Simulation summary

transition-state theory on PBE0-D3(BJ) run on the gas-phase reaction Si(nBu)Cl3 → SiHCl3 + C4H8, C4H8: 1-butene (remark: not checked against measurements) finished: log10 k∞ (s⁻¹) at 200 °C = -21.1, log10 k∞ (s⁻¹) at 300 °C = -15.1, log10 k∞ (s⁻¹) at 400 °C = -10.8
transition-state theory on CCSD(T)//PBE0-D3(BJ) run on gas-phase reaction As(NEt2)3 → AsH(NEt2)2 + EtN=CHMe (remark: not checked against measurements) finished: log10 k∞ (s⁻¹) at 200 °C = -20.9, log10 k∞ (s⁻¹) at 300 °C = -14.9, log10 k∞ (s⁻¹) at 400 °C = -10.6
transition-state theory on r2SCAN-D4//PBE0-D3(BJ) run on gas-phase reaction In(NHtBu)3 → In(NH2)(NHtBu)2 + Me2C=CH2 (remark: not checked against measurements) finished: log10 k∞ (s⁻¹) at 200 °C = -14.3, log10 k∞ (s⁻¹) at 300 °C = -9.6, log10 k∞ (s⁻¹) at 400 °C = -6.2
transition-state theory on ωB97M-V//PBE0-D3(BJ) run on the gas-phase reaction ZnCl(NEtMe) → ZnHCl + MeN=CHMe (remark: not checked against measurements) finished: log10 k∞ (s⁻¹) at 200 °C = -6.3, log10 k∞ (s⁻¹) at 300 °C = -2.8, log10 k∞ (s⁻¹) at 400 °C = -0.3
transition-state theory on PBE0-D3(BJ) run on gas-phase reaction W(NEt2)6 → W(NHEt)(NEt2)5 + C2H4 (remark: not checked against measurements) finished: log10 k∞ (s⁻¹) at 200 °C = -16.7, log10 k∞ (s⁻¹) at 300 °C = -11.3, log10 k∞ (s⁻¹) at 400 °C = -7.5
transition-state theory on r2SCAN-D4//PBE0-D3(BJ) run on gas-phase reaction Al(vinyl)3 → AlH(vinyl)2 + C2H2 (remark: not checked against measurements; the saddle lies below the separated products) finished: log10 k∞ (s⁻¹) at 200 °C = -7.0, log10 k∞ (s⁻¹) at 300 °C = -3.3, log10 k∞ (s⁻¹) at 400 °C = -0.7
transition-state theory on ωB97M(2)//PBE0-D3(BJ) run on gas-phase reaction Ti(OtBu)4 → Ti(OH)(OtBu)3 + Me2C=CH2 (remark: not checked against measurements) finished: log10 k∞ (s⁻¹) at 200 °C = -10.9, log10 k∞ (s⁻¹) at 300 °C = -6.6, log10 k∞ (s⁻¹) at 400 °C = -3.5
transition-state theory on r2SCAN-D4//PBE0-D3(BJ) run on gas-phase reaction TaCl4(NEtMe) → TaCl4(NHMe) + C2H4 (remark: not checked against measurements) finished: log10 k∞ (s⁻¹) at 200 °C = -14.8, log10 k∞ (s⁻¹) at 300 °C = -9.8, log10 k∞ (s⁻¹) at 400 °C = -6.2
transition-state theory on CCSD(T)//PBE0-D3(BJ) run on gas-phase reaction Zr(NMe2)3(OEt) → ZrH(NMe2)3 + MeCHO (remark: not checked against measurements; the saddle lies below the separated products) finished: log10 k∞ (s⁻¹) at 200 °C = -10.6, log10 k∞ (s⁻¹) at 300 °C = -6.5, log10 k∞ (s⁻¹) at 400 °C = -3.5
transition-state theory on CCSD(T)//PBE0-D3(BJ) run on gas-phase reaction AsH2(NEtMe) → AsH2(NHMe) + C2H4 (remark: not checked against measurements) finished: log10 k∞ (s⁻¹) at 200 °C = -16.9, log10 k∞ (s⁻¹) at 300 °C = -11.6, log10 k∞ (s⁻¹) at 400 °C = -7.8
transition-state theory on CCSD(T)//PBE0-D3(BJ) run on gas-phase reaction SnCl3(OEt) → SnCl3(OH) + C2H4 (remark: not checked against measurements) finished: log10 k∞ (s⁻¹) at 200 °C = -13.0, log10 k∞ (s⁻¹) at 300 °C = -8.2, log10 k∞ (s⁻¹) at 400 °C = -4.8
transition-state theory on r2SCAN-D4//PBE0-D3(BJ) run on the gas-phase reaction Sn(OEt)4 → Sn(OH)(OEt)3 + C2H4 (remark: not checked against measurements) finished: log10 k∞ (s⁻¹) at 200 °C = -12.0, log10 k∞ (s⁻¹) at 300 °C = -7.4, log10 k∞ (s⁻¹) at 400 °C = -4.1
transition-state theory on CCSD(T)//PBE0-D3(BJ) run on the gas-phase reaction Li(NEt2) → LiH + EtN=CHMe (remark: not checked against measurements; the saddle lies below the separated products) finished: log10 k∞ (s⁻¹) at 200 °C = 2.4, log10 k∞ (s⁻¹) at 300 °C = 5.2, log10 k∞ (s⁻¹) at 400 °C = 6.6
transition-state theory on ωB97M(2)//PBE0-D3(BJ) run on gas-phase reaction Ti(iPr)Cl3 → TiHCl3 + propene (remark: not checked against measurements; the saddle lies below the separated products) finished: log10 k∞ (s⁻¹) at 200 °C = -2.5, log10 k∞ (s⁻¹) at 300 °C = 0.2, log10 k∞ (s⁻¹) at 400 °C = 2.1
transition-state theory on r2SCAN-D4//PBE0-D3(BJ) run on gas-phase reaction Bi(NiPr2)3 → Bi(NHiPr)(NiPr2)2 + propene (remark: not checked against measurements) finished: log10 k∞ (s⁻¹) at 200 °C = -11.3, log10 k∞ (s⁻¹) at 300 °C = -7.0, log10 k∞ (s⁻¹) at 400 °C = -3.9
transition-state theory on r2SCAN-D4//PBE0-D3(BJ) run on the gas-phase reaction ZnCl(StBu) → ZnCl(SH) + Me2C=CH2 (remark: not checked against measurements) finished: log10 k∞ (s⁻¹) at 200 °C = -6.4, log10 k∞ (s⁻¹) at 300 °C = -2.7, log10 k∞ (s⁻¹) at 400 °C = -0.1
transition-state theory on ωB97M(2)//PBE0-D3(BJ) run on the gas-phase reaction ZnMe(iPr) → ZnHMe + propene (remark: not checked against measurements) finished: log10 k∞ (s⁻¹) at 200 °C = -8.4, log10 k∞ (s⁻¹) at 300 °C = -4.6, log10 k∞ (s⁻¹) at 400 °C = -1.9
transition-state theory on ωB97M-V//PBE0-D3(BJ) run on gas-phase reaction SnMe3(iPr) → SnHMe3 + propene (remark: not checked against measurements) finished: log10 k∞ (s⁻¹) at 200 °C = -23.3, log10 k∞ (s⁻¹) at 300 °C = -16.9, log10 k∞ (s⁻¹) at 400 °C = -12.3
transition-state theory on ωB97M-V//PBE0-D3(BJ) run on gas-phase reaction Mg(OtBu)2 → Mg(OH)(OtBu) + Me2C=CH2 (remark: not checked against measurements) finished: log10 k∞ (s⁻¹) at 200 °C = -14.8, log10 k∞ (s⁻¹) at 300 °C = -9.6, log10 k∞ (s⁻¹) at 400 °C = -6.0
transition-state theory on PBE0-D3(BJ) run on gas-phase reaction GeCl3(OEt) → GeCl3(OH) + C2H4 (remark: not checked against measurements) finished: log10 k∞ (s⁻¹) at 200 °C = -13.0, log10 k∞ (s⁻¹) at 300 °C = -8.2, log10 k∞ (s⁻¹) at 400 °C = -4.9
transition-state theory on CCSD(T)//PBE0-D3(BJ) run on the gas-phase reaction TaF4(NHMe) → TaHF4 + HN=CH2 (remark: not checked against measurements; the saddle lies below the separated products) finished: log10 k∞ (s⁻¹) at 200 °C = -9.3, log10 k∞ (s⁻¹) at 300 °C = -5.4, log10 k∞ (s⁻¹) at 400 °C = -2.6
transition-state theory on ωB97M(2)//ωB97M-V run on gas-phase reaction AlMe2(NEtMe) → AlMe2(NHMe) + C2H4 (remark: not checked against measurements) finished: log10 k∞ (s⁻¹) at 200 °C = -19.4, log10 k∞ (s⁻¹) at 300 °C = -13.6, log10 k∞ (s⁻¹) at 400 °C = -9.5
transition-state theory on r2SCAN-D4//PBE0-D3(BJ) run on the gas-phase reaction ZrEtCl3 → ZrHCl3 + C2H4 (remark: not checked against measurements; the saddle lies below the separated products) finished: log10 k∞ (s⁻¹) at 200 °C = -1.2, log10 k∞ (s⁻¹) at 300 °C = 1.3, log10 k∞ (s⁻¹) at 400 °C = 3.0
transition-state theory on CCSD(T)//PBE0-D3(BJ) run on gas-phase reaction GeCl3(NiPr2) → GeCl3(NHiPr) + propene (remark: not checked against measurements) finished: log10 k∞ (s⁻¹) at 200 °C = -17.3, log10 k∞ (s⁻¹) at 300 °C = -11.8, log10 k∞ (s⁻¹) at 400 °C = -8.0